Calculated properties

According to r2SCAN, monoclinic ZrMo<sub>2</sub>O<sub>5</sub> (zirconium molybdenum oxide) in C2, No. 5 has a net magnetic moment μ of 0.01 Bohr magnetons per atom.
At the r2SCAN+rVV10 level, Mg3AgSb3 in Cm shows an E<sub>form</sub> of -0.33 eV/atom.
At the r2SCAN level, tetragonal YCoC (yttrium cobalt carbide) in P4/mmm, No. 123 shows a modulus of elasticity in shear of 73 GPa and a Young's modulus E of 186 GPa.
According to r2SCAN+U+V, cubic Cs<sub>2</sub>MnCl<sub>6</sub> (cesium manganese chloride) in Fm-3m, No. 225 (element: Mn) has an average linear-response Hubbard U (r2SCAN) of 5.61 eV and an average metal–ligand intersite Hubbard V from linear response (r2SCAN) of 0.11 eV.
According to r2SCAN, tetragonal intermetallic Co<sub>3</sub>Pt in P4/mmm, No. 123 has a theoretical density of 12.71 g/cc, an energy relative to the most stable decomposition products of 89 meV atom⁻¹, an E<sub>coh</sub> per atom of 4.99 eV/atom and an electronic DOS g(E<sub>F</sub>) of 0.75 per eV per atom.
According to r2SCAN, Hf2NbCrC4 in R-3m has a net magnetic moment μ of 0.00 Bohr magnetons per atom.
According to constrained RPA (on r2SCAN's bands without spin), monoclinic K<sub>2</sub>NbSe<sub>3</sub> (potassium niobium selenide) in C2/m, No. 12 has a cRPA Hund's coupling J for the frontier d bands of 0.22 eV, a ratio of the intersite electron-transfer energy cost to the hopping-induced orbital broadening of 1.15, a U/W (cRPA, frontier d bands) of 1.61 and a partially screened Coulomb interaction U of the frontier d bands (cRPA) of 1.9 eV.
According to r2SCAN, CMnRe3 in P63mc has a net magnetic moment μ of 0.00 Bohr magnetons per atom.
According to r2SCAN, the (100) facet of orthorhombic LaCoSi<sub>2</sub> (lanthanum cobalt silicide) in Cmcm, No. 63 has a WF of 3.85 eV.
At the r2SCAN level, Ba3YInSb4 in P21/c, no. 14 (NSP calculation) shows an E<sub>form</sub> of -1.10 eV/atom.
According to r2SCAN, a (105)-oriented tetragonal intermetallic Nb<sub>2</sub>Mn surface in I4/mmm, No. 139 (spin-unpolarized) has a WF of 4.05 eV.
At the r2SCAN+rVV10 level, monoclinic In<sub>3</sub>AsS<sub>3</sub> in Cm, No. 8 shows an E<sub>form</sub> of -0.62 eV/atom.